{"compound": "ordered In0.5Al0.5S", "space_group": "Cm, No. 8", "method": "MACE-MPA-0 (machine-learned potential)", "remark": "without LO-TO splitting", "maximum zone-center phonon frequency (no LO-TO splitting) [1/cm]": 457}
{"compound": "Li3CrO3H3", "space_group": "R3, No. 146", "method": "PBEsol", "remark": "without LO-TO splitting", "maximum zone-center phonon frequency (no LO-TO splitting) [1/cm]": 1573}
{"compound": "HfGeO4", "space_group": "C2/m, No. 12", "method": "SevenNet-0+D3(BJ) (machine-learned potential)", "remark": "without LO-TO splitting", "maximum zone-center phonon frequency (no LO-TO splitting) [1/cm]": 905}
{"compound": "Ag5Se2Cl", "space_group": "C2/m", "method": "PET-OMat-S (machine-learned potential)", "remark": "without LO-TO splitting", "maximum zone-center phonon frequency (no LO-TO splitting) [1/cm]": 202}
{"compound": "Y3Co3Ge", "space_group": "Cmcm, No. 63", "method": "PBEsol", "remark": "without LO-TO splitting", "maximum zone-center phonon frequency (no LO-TO splitting) [1/cm]": 234}
{"compound": "C2H7ClN4O5", "space_group": "P21/c", "system": "at 4 GPa", "method": "r²SCAN+D3(BJ)", "remark": "without LO-TO splitting", "maximum zone-center phonon frequency (no LO-TO splitting) [1/cm]": 3667}
{"compound": "Ba2CoAgN", "space_group": "P4/mmm, No. 123", "method": "HSE06", "remark": "without LO-TO splitting", "maximum zone-center phonon frequency (no LO-TO splitting) [1/cm]": 736}
{"compound": "LaAuCu4", "space_group": "F-43m", "method": "MACE-MPA-0 (machine-learned potential)", "remark": "without LO-TO splitting", "maximum zone-center phonon frequency (no LO-TO splitting) [1/cm]": 209}